| crystal | system | functional | remark | log10 of the backward rate constant in s⁻¹, including ZPE correction, at 125 °C | log10 of the backward rate constant in s⁻¹, including ZPE correction, at 400 °C |
|---|---|---|---|---|---|
| threefold-coordinated Si atom bonded to two Si and one O, close to the HfSiO4/Si(001) interface | 0.7 Å into the Si from interface 1, the upper (001) face of Si against HfSiO4, total charge 0, reaction: among the atoms of Si• + HCl, a step that breaks O-Hf and O-H and forms Si-H and Si-Cl | HISS + transition-state theory with a kT/h prefactor | one path at one site in one model; a more direct path may be much lower; not checked against measurements | -3.9 | 3.2 |